Within HSE06, a neutral K-on-Rb antisite in RbKMg$_{2}$Bi$_{2}$ [P4mm, no. 99] (24-site supercell) is found to have a calculated widest gap in the density of states around EF of 0.905 eV and a calculated electronic gap between occupied and empty levels of 0.905 eV.
Within r2SCANh, K_Cs (next to 2 Cs and 8 I) in Cs3LaI6 [P4_2/m] (on 1 of 12 sublattice sites) is found to have a calculated widest gap in the density of states around EF of 4.428 eV and a calculated electronic gap between occupied and empty levels of 4.428 eV.
Mo2S2SeTe [R3m] was studied in r2SCANh, where its calculated widest gap in the density of states around EF equals 0.898 eV and its calculated electronic gap between occupied and empty levels equals 0.898 eV.
Within HSE06, Al4PAs3 [I-42m] is found to have a calculated widest gap in the density of states around EF of 2.050 eV and a calculated electronic gap between occupied and empty levels of 2.050 eV.
Within HSE06, Ti3SiO8 [P2/m] is found to have a calculated widest gap in the density of states around EF of 3.079 eV and a calculated electronic gap between occupied and empty levels of 3.079 eV.
Within GW (G₀W₀@r2SCAN), Al2BP3 [Cm] is found to have a calculated widest gap in the density of states around EF of 1.751 eV and a calculated electronic gap between occupied and empty levels of 1.751 eV.
Within r2SCAN, neutral V_In (site 1 of 5) in In5AlAs2Sb4 [P1] (36-atom supercell) is found to have a calculated widest gap in the density of states around EF of 0.297 eV and a calculated electronic gap between occupied and empty levels of 0.000 eV.
Neutral O_i in Ag3MnP2O8 [P-1] (42-atom supercell) was studied in DD-r2SCANH, where its calculated widest gap in the density of states around EF equals 2.623 eV, its calculated electronic gap between occupied and empty levels equals 2.623 eV and its maximum site-projected spin moment equals 3.533 Bohr magnetons.
VSe [Cmcm] was studied in HSE12, where its calculated widest gap in the density of states around EF equals 3.093 eV, its calculated electronic gap between occupied and empty levels equals 3.093 eV and its maximum site-projected spin moment equals 2.593 Bohr magnetons.
Mg substituting for Mn in MnSnF6 [P-1] (1 in 4) was studied in DD-RSH-CAM, where its calculated widest gap in the density of states around EF equals 8.534 eV, its calculated electronic gap between occupied and empty levels equals 8.534 eV, its net μ_spin per cell equals 5 Bohr magnetons and its maximum site-projected spin moment equals 4.561 Bohr magnetons.
Experiment gives undoped TeO2 (α, P41212) an optical gap of 3.75 eV. Cr_Te in alpha-TeO2 (on 1 of 8 sublattice sites) was studied in r2SCAN (remark: doubtful: the cell isn't fully relaxed), where its calculated widest gap in the density of states around EF equals 0.977 eV and its calculated electronic gap between occupied and empty levels equals 0.977 eV.
P substituting for O in RbAgO2 [C2/c] (1 in 16) was studied in BEEF-vdW, where its calculated widest gap in the density of states around EF equals 0.915 eV and its calculated electronic gap between occupied and empty levels equals 0.915 eV.